First-principles data

At the LDA on r²SCAN+rVV10 geometries level, a freestanding (010) film of orthorhombic TiO2 (brookite, space group Pbca) with a thickness of 7 cation layers (Miller indices referred to a 9.2 × 5.4 × 5.1 Å cell, clean surface) (remark: not checked against measurements; these methods wrongly put other TiO2 phases below rutile) shows a relative energy E_rel (bulk P42/mnm rutile = 0) of 218.1 meV per cation and a bulk energy difference ΔE (parent crystal minus P42/mnm rutile) of -31.7 meV per cation.